First-principles data

DFT-HSE06 predicts that Rb3Lu2ScPo6 (space group C2/m, No. 12) has an average distance between Sc and its 6 nearest neighbours of 3.062 Å and an average distance between Lu and its 6 nearest neighbours of 3.141 Å. DFT-r2SCAN gives wolframite-type ScTaO4 an average distance between Sc and its 6 nearest neighbours of 2.123 Å. DFT-HSE06 gives Lu3ScC2F4 (space group Cm, No. 8) an average distance between Sc and its 6 nearest neighbours of 2.294 Å and an average distance between Lu and its 6 nearest neighbours of 2.367 Å. DFT-HSE06 predicts that the scandium indium lanthanum selenide ScInLa2Se6 (space group Pm, No. 6) has an average distance between Sc and its 6 nearest neighbours of 2.746 Å and an average distance between In and its 6 nearest neighbours of 2.812 Å.